Simulation summary

compound  symmetry  functional  result
SrMgMn(PO4)2  P-1  HSE06  calculated band gap Eg 5.24 eV
C₁₈H₃₆I₂₀N₄  P-1, No. 2  r2SCAN+rVV10  me* 0.44 mₑ